SevenNet-l3i5 (machine-learned potential) run on tetragonal intermetallic TaNbMo2 in P4/mmm finished: mean atomic volume = 17.0 Å³/atom
HSE run on MgZrCu in P4/nmm (remark: doubtful: it includes the strain energy of another functional's geometry) finished: formation energy per atom = -0.12 eV/atom
SevenNet-l3i5+D3(BJ) (machine-learned potential) run on tetragonal In5PAs4 in I-4m2, +2.4% biaxial strain in the (001) plane, other dimensions held finished: wavenumber of the lowest-lying optical phonon at the Brillouin zone centre (negative if imaginary) = 43.52 cm-1
LC-ωPBE+SOC run on hexagonal indium oxide (In2O3) in P63/mmc, at 2 GPa finished: calculated Eg = 7.68 eV [experiment: In2O3 (cubic, Ia-3) at ambient pressure: band gap 2.8 eV]
WC run on monoclinic Sr4BrCl7 in Pm (remark: doubtful: it includes the strain energy of another functional's geometry) finished: mixing enthalpy with respect to Pnma SrBr2 and Pnma SrCl2 = 4.196 meV/atom
TM run on cubic intermetallic LuZn2In in Fm-3m finished: density of states N(E) averaged over approximately EF ± 0.2 eV = 0.215 states/eV per atom, average band velocity magnitude at EF = 5.689 10⁵ m/s
HSE03 run on ScInS2 in P63/mmc finished: calculated Eg (direct) = 2.090 eV
GGA-PBEsol run on trigonal La3Sb2S in P-3m1 finished: K0 = 65 GPa
r²SCAN run on monoclinic potassium calcium tin oxide K2CaSnO4 in P2/m finished: εs = 10.9
r²SCAN run on TaO in Fm-3m finished: mass density = 14.72 g/cm³, ⟨dNN⟩ = 2.231 angstrom, cell length a = 4.463 angstrom, ⟨dNN⟩ (O site, 6-fold coordination) = 2.231 angstrom [experiment: a = 4.43 Å (rock-salt)]
r²SCAN+rVV10 run on monoclinic strontium lead bromide SrPbBr4 in P2/m finished: calculated Eg = 3.55 eV
MACE-MPA-0 (machine-learned potential) run on tetragonal intermetallic W3Cr5 in P4/mmm (remark: without LO-TO splitting) finished: highest Γ-point phonon frequency = 301 cm-1
GGA-PBEsol run on monoclinic intermetallic Ta4Rh3Au5 in Cm finished: isotropic aggregate VP = 4.266 km/s, speed of sound (shear waves, polycrystal) = 1.959 km/s, Debye temperature from elastic constants = 260.1 K
HSE run on orthorhombic intermetallic Na2AgBi in Cmcm finished: calculated Eg (direct) = 0.967 eV
PET-OMat-S (machine-learned potential) run on NaInH4 in Cmcm finished: mean atomic volume = 15.7 Å³/atom
revTPSS run on rhombohedral lanthanum ferrite in R-3c finished: density of states N(E) averaged over approximately EF ± 0.2 eV = 0.463 states/eV per atom, spin polarization near the Fermi level = -50.27 %, max. atomic spin moment ms = 3.421 μ_B [experiment: LaFeO3 (Pnma): ordered moment 4.6 μB (for Fe)]
HSE run on orthorhombic strontium cadmium antimonide Sr2CdSb2 in Cmc21, +0.5% uniaxial strain along [001] finished: calculated Eg = 1.26 eV
r²SCAN run on cubic strontium chloride finished: formation energy per atom = -2.84 eV/atom [experiment: formation enthalpy -828.9 kJ/mol (cubic, 298 K)]
HSE run on hexagonal barium silicide Ba3Si5 in P-62m finished: K0 = 43 GPa
r²SCAN+rVV10 run on orthorhombic intermetallic YCo4Sn in Cmmm finished: magnetic moment = 1.15 Bohr magnetons per atom
HSE run on orthorhombic molybdenum vanadium silicide Mo2VSi3 in Amm2 finished: calculated Eg = 0.00 eV
GGA-PBEsol run on tetragonal TlKH2Br4 in I422 finished: wavenumber of the lowest-lying optical phonon at the Brillouin zone centre (negative if imaginary) = 29.11 cm-1, mean high-frequency relative permittivity = 3.833, orientationally averaged refractive index in the long-wavelength limit = 1.958, linear birefringence (e-ray index minus o-ray index) = -0.182
r²SCAN run on LiNaMoO4 in I-4 finished: average electron effective mass = 3.08 m_e
MACE-MPA-0 (machine-learned potential) run on rhombohedral Bi3GaAl2Rb3H3 in R3 finished: formation energy per atom = -0.26 eV/atom